Simulation summary

With GGA-PBEsol, we obtain for the ordered Hf₀.₅Zr₀.₅N(101̄0) surface (R3̄m) (5.5 Å thick layer) a mean NN distance of 2.064 angstrom, a slab thickness between the outermost nuclei of 4.279 angstrom and a separation of the closest pair of atoms of 2.023 angstrom. With HSE06, we obtain for a neutral Sc monovacancy (site 3 of 4) in GaSc₂N₃ (P3m1) (36-atom supercell) a calculated widest DOS gap near the Fermi level E_F of 0.557 eV, a calculated occupied-unoccupied gap of 0.000 eV, a total spin magnetic moment of the cell of 3 μ_B and a highest spin moment of any atom of 0.648 μ_B. Calculations on In₃GaPSbAs₂ (Pm) with GGA-PBEsol yield a highest Gamma-point phonon wavenumber of the calculated cell of 308.7 cm⁻¹ and a mixing energy relative to In₃GaPAs₃ and In₃GaPSb₃ in the Pmm2 structure of 12.84 meV atom⁻¹. With Stillinger-Weber (force field), we obtain for cubic cadmium sulfide (F4̄3m) a Hill-averaged shear modulus G_H of 41.66 GPa, a Young's modulus (Voigt–Reuss–Hill average) of 101.8 GPa, an elastic stiffness coefficient c11 of 108.0 GPa, an elastic stiffness coefficient c12 of 37.56 GPa, an elastic stiffness coefficient c44 of 46.59 GPa and a ν (Hill average) of 0.222. Experiment gives CdS (P63mc) a Poisson's ratio of 0.38. Experiment gives CdS (hexagonal, P63mc) a shear modulus of 15 GPa (polycrystal, 293 K) and a Young's modulus of 42 GPa (293 K, polycrystal average from single-crystal data). With r²SCAN, we obtain for LaMnFeIr₂As₁₂ (P1̄) an orientationally averaged effective hole mass (harmonic average) of 0.174 m0. Calculations on the CaPd₂As₂(100) surface (I4/mmm) (8.6 Å thick layer) with r2SCAN+rVV10 yield a work function Φ of 4.22 eV. With GGA-PBEsol, we obtain for the (010) surface of RuNiGe2 (Pmn21) (11.2 Å film) a work function Φ of 4.59 eV. With GGA-PBEsol, we obtain for the ordered AlP₀.₅As₀.₅(010) surface (Cm) (11.9 Å thick layer) an ionization potential of 5.52 eV.